DFT (PBEsol) gives monoclinic Cd₆Se₅Te in Cm (-1.6% equibiaxial strain in (100)) an electron effective mass of 0.07 m₀.

GLLB-SC predicts that tetragonal TeMoO₆ in P4/mbm (at 5 GPa) (remark: doubtful) has an electron effective mass of 0.31 m₀.

DFT (PBEsol) predicts that trigonal Sn₃S₄Se₂ in P-3m1 has an electron effective mass of 0.34 m₀.

DFT (PBE) gives orthorhombic PbCdSeTe in Pmm2 an electron effective mass of 0.28 m₀.

DFT (PBEsol) predicts that trigonal MgNi₂O₃ in P-3m1 (-3% biaxial strain in (0001), no Poisson relaxation) (remark: doubtful: the gap is so narrow that the bands may be inverted) has an electron effective mass of 1.05 m₀.

r2SCAN meta-GGA predicts that ScCu3Se3 in R-3 (+1.5% biaxial strain in the (0001) plane) has an electron effective mass of 1.12 m₀.

AM05 gives tetragonal Pb₂TiHfO₆ in P4/mmm (remark: doubtful) an electron effective mass of 0.71 m₀.

LAK gives orthorhombic BiNbO₄ in Cmmm an electron effective mass of 0.64 m₀.

DFT (PBEsol) predicts that KCaZrTaO6 in F-43m has an electron effective mass of 0.46 m₀.

mBJ gives monoclinic K₂SiO₃ in C2/c (in the unit cell of K₂CO₃) an electron effective mass of 0.70 m₀.

DFT (PBE) gives monoclinic Ag₂CO₃ in C2/m an electron effective mass of 0.51 m₀.

DFT-LDA predicts that GeSiN2O in Cc (+1.5% biaxial strain in the (001) plane) has an electron effective mass of 0.45 m₀.

DFT-LDA gives rhombohedral ordered AlTe₀.₅Se₀.₅ in R3m (remark: doubtful) an electron effective mass of 0.37 m₀.

DFT (PBE) predicts that hexagonal LiAlC in P6₃/mmc has an electron effective mass of 0.29 m₀.

DFT (PBEsol) gives monoclinic HfZrN₂O in Cm (+1.5% equibiaxial strain in (010)) (remark: doubtful: the k-points may have missed a band edge, or a crossing of bands) an electron effective mass of 1.82 m₀.

GFN1-xTB (tight binding) gives a sheet of WS2 an electron effective mass of 0.39 m₀.